Relaxed structures from a DFT study of La on Zr's site next to interstitial H in ZrO2 (P21/c)

They can include metastable forms, forms that only their symmetry keeps from distorting, and reference structures, such as a clean host or a free molecule. Many lattices were held, and may come from another functional. Learned potentials proposed many of the starting structures, and made any amorphous part.

A supercell with the defect (1 H, 1 La, 96 O and 47 Zr atoms, charge -1, net moment 1 μB), relaxed in HSE06:
145
Lattice="-4.2917 -10.4497 -5.2508 4.2917 -10.4497 5.2508 -11.1685 5.2249 5.2802" pbc="T T T"
Zr -3.373 -10.222 -3.713
O -4.943 -9.103 -2.729
O -4.478 -11.786 -2.495
O -4.486 -6.565 -2.531
O -2.603 -14.77 -1.816
O -7.788 -9.568 -1.807
O -2.597 -9.553 -1.839
O -2.624 -4.336 -1.827
Zr -6.077 -10.697 -1.515
Zr -6.083 -5.458 -1.541
Zr -3.795 -13.276 -1.09
Zr -8.999 -8.06 -1.098
Zr -3.837 -8.077 -1.101
O -2.06 -17.411 -0.782
O -7.24 -12.214 -0.8
O -2.092 -12.161 -0.792
O -12.403 -6.955 -0.78
O -7.355 -6.918 -0.791
O -2.151 -6.902 -0.748
O -5.443 -3.892 -0.23
O -0.222 -19.623 -0.093
O -5.337 -14.436 -0.093
O -0.216 -14.404 -0.135
O -10.561 -9.184 -0.104
O -5.392 -9.242 -0.114
O -0.218 -9.203 -0.144
O -10.535 -3.954 -0.108
O -0.218 -3.95 -0.135
O -5.053 -6.646 -0.01
O -4.92 -11.754 0.141
O -10.093 -6.493 0.142
O -2.989 -3.342 0.725
O -3.028 -13.96 0.802
O -8.241 -8.75 0.805
O -3.051 -8.751 0.781
O -13.35 -3.505 0.826
O -8.211 -3.5 0.808
Zr -1.316 -18.068 1.109
Zr -6.511 -12.849 1.118
Zr -1.325 -12.843 1.102
Zr -6.554 -7.659 1.106
Zr -1.289 -7.675 1.091
Zr -11.642 -7.619 1.12
Zr -11.639 -2.395 1.125
Zr -6.487 -2.382 1.117
Zr -1.299 -2.362 1.058
Zr 0.911 -15.455 1.52
Zr -4.242 -15.441 1.549
Zr -4.25 -10.244 1.525
Zr 0.926 -10.24 1.517
La -4.205 -5.091 1.488
Zr -9.384 -5.006 1.546
Zr 0.924 -5.001 1.525
Zr -4.25 0.209 1.547
Zr -9.424 -10.24 1.552
O -2.537 -16.572 1.833
O -7.699 -11.352 1.84
O -2.534 -11.358 1.846
O -7.686 -6.112 1.835
O -2.506 -0.864 1.822
O -12.833 -6.121 1.852
O -7.712 -0.903 1.855
O -2.323 -6.25 1.985
O -5.831 -14.336 2.513
O -0.643 -14.332 2.467
O -5.825 -9.171 2.501
O -10.961 -9.104 2.526
O -0.643 -9.125 2.509
O -10.969 -3.882 2.515
O -0.628 -3.883 2.511
O -5.825 1.352 2.515
O -5.939 -3.806 2.605
O -0.198 -11.78 2.74
O -5.372 -1.309 2.75
O -5.373 -17.014 2.753
O -10.504 -11.79 2.781
O -5.365 -11.81 2.76
O -5.458 -6.698 2.804
O -10.504 -6.574 2.767
O -0.028 -6.593 2.804
O -10.512 -1.346 2.775
O -3.497 -14.769 3.415
O -8.633 -9.563 3.437
O 1.692 -9.574 3.421
O -3.469 -9.532 3.414
O -8.643 0.894 3.435
O -8.644 -14.793 3.459
O -8.664 -4.346 3.458
O -3.184 -4.1 3.491
H -2.621 -3.304 3.524
Zr -6.933 -15.892 3.746
Zr -6.922 -10.676 3.734
Zr -1.773 -10.669 3.736
Zr -12.061 -5.452 3.739
Zr -6.935 -0.222 3.737
Zr -12.069 -10.665 3.761
Zr -1.593 -5.559 3.784
Zr -6.888 -5.423 3.772
Zr -12.083 -0.227 3.758
Zr 0.494 -13.254 4.132
Zr -9.825 -13.282 4.186
Zr -4.68 -13.278 4.172
Zr -9.811 -8.054 4.174
Zr -4.687 -8.079 4.174
Zr 0.534 -8.106 4.173
Zr -9.814 -2.838 4.169
Zr -9.825 2.391 4.165
Zr -4.835 -2.863 4.256
O 2.24 -12.136 4.394
O -8.112 -12.174 4.476
O -2.995 -12.129 4.479
O -8.113 -6.956 4.484
O -2.982 -6.882 4.5
O -8.121 -1.717 4.483
O -6.24 -9.192 5.142
O -1.083 -9.179 5.139
O -6.436 -3.954 5.282
O -10.918 -11.715 5.401
O -5.792 -11.72 5.392
O -0.631 -11.704 5.37
O -10.927 -6.501 5.398
O -5.778 -6.523 5.415
O -0.595 -6.533 5.406
O -10.95 -1.267 5.4
O -5.816 -1.258 5.402
O -10.898 3.976 5.388
O -9.061 -8.735 6.074
O -3.905 -8.747 6.063
O 1.26 -8.739 6.07
O -3.965 -3.484 6.105
O -9.127 -3.449 6.112
O -9.068 1.728 6.07
Zr -7.354 -7.609 6.37
Zr -2.214 -7.613 6.374
Zr -7.37 -2.394 6.407
Zr -5.116 -10.235 6.797
Zr -5.126 -5.01 6.793
O -8.544 -11.355 7.12
O -8.522 -6.089 7.082
O -3.406 -6.123 7.106
O -8.53 -0.851 7.113
O -6.677 -9.11 7.772
O -6.676 -3.867 7.834
O -6.211 -6.572 8.02
Zr -7.744 -5.427 9.001
